Simulation summary

Within r2SCAN, LiAgF2 (R-3m) is found to have a crystal density of 5.36 g/cm^3, an energy relative to the most stable decomposition products of 28 meV/atom and an E_coh of 3.69 eV atom⁻¹.
Within r2SCAN, LaTiRh (P4/nmm) is found to have a crystal density of 7.24 g/cm^3, an E_coh of 5.27 eV atom⁻¹ and a DOS at E_F of 1.096 per eV per atom.
Cu2CoO4 (Fd-3m) was studied in r2SCAN, where its crystal density equals 6.00 g/cm^3, its energy relative to the most stable decomposition products equals 78 meV/atom and its E_coh equals 4.26 eV atom⁻¹.
V2MoSnH (Ama2) was studied in r2SCAN, where its crystal density equals 8.22 g/cm^3, its energy relative to the most stable decomposition products equals 47 meV/atom, its E_coh equals 4.24 eV atom⁻¹ and its DOS at E_F equals 0.50 per eV per atom.
Within r2SCAN+U+rVV10, K6Na2MnW6O24·12H2O (R-3m) is found to have a crystal density of 3.85 g/cm^3 and an energy relative to the most stable decomposition products of -2 meV/atom.
Within r2SCAN, LuNi5 (P6/mmm) is found to have a crystal density of 10.04 g/cm^3, an energy relative to the most stable decomposition products of -15 meV/atom, an E_coh of 4.90 eV atom⁻¹ and a DOS at E_F of 0.72 per eV per atom.
Within r2SCAN+rVV10, SnTe5 (P2/m) is found to have a crystal density of 6.51 g/cm^3, an energy relative to the most stable decomposition products of 42 meV/atom, an E_coh of 2.72 eV atom⁻¹ and a DOS at E_F of 0.40 per eV per atom.
Si2(CN2)N2 (Aea2) was studied in r2SCAN+rVV10, where its crystal density equals 2.25 g/cm^3, its energy relative to the most stable decomposition products equals 101 meV/atom and its E_coh equals 6.02 eV atom⁻¹.
Within r2SCAN+U, Sr2CoRuO6 (C2/m) is found to have a crystal density of 5.98 g/cm^3 and an energy relative to the most stable decomposition products of -4 meV/atom.
Within r2SCAN, SrFe2Ge2 (C2/m) is found to have a crystal density of 6.13 g/cm^3, an energy relative to the most stable decomposition products of 91 meV/atom, an E_coh of 4.04 eV atom⁻¹ and a DOS at E_F of 0.38 per eV per atom.
CaGdO2 (I41/amd) was studied in r2SCAN, where its crystal density equals 6.75 g/cm^3, its energy relative to the most stable decomposition products equals 118 meV/atom, its E_coh equals 5.99 eV atom⁻¹ and its DOS at E_F equals 0.29 per eV per atom.
Within r2SCAN, Mn6Co5Ga (P3m1) is found to have a crystal density of 8.05 g/cm^3, an energy relative to the most stable decomposition products of 41 meV/atom, an E_coh of 4.00 eV atom⁻¹ and a DOS at E_F of 0.44 per eV per atom.
Ti5In2Sb (I4/mcm) was studied in r2SCAN+rVV10, where its crystal density equals 6.46 g/cm^3, its energy relative to the most stable decomposition products equals 102 meV/atom, its E_coh equals 4.36 eV atom⁻¹ and its DOS at E_F equals 0.56 per eV per atom.
Experimentally, BaBr2 (Pnma) has a density of 4.781 g/cm³ (orthorhombic, 298 K) and a cohesive energy of 275.8 kcal/mol. Within r2SCAN+rVV10, orthorhombic BaBr2 (Pnma) is found to have a crystal density of 4.90 g/cm^3, an energy relative to the most stable decomposition products of -833 meV/atom and an E_coh of 4.29 eV atom⁻¹.
Within r2SCAN+U, YMoO3 (Pnma) is found to have a crystal density of 6.25 g/cm^3 and an energy relative to the most stable decomposition products of -22 meV/atom.
telluronevskite (Bi3TeSe2) was studied in rev-vdW-DF2, where its crystal density equals 8.00 g/cm^3, its energy relative to the most stable decomposition products equals 28 meV/atom and its DOS at E_F equals 0.04 per eV per atom.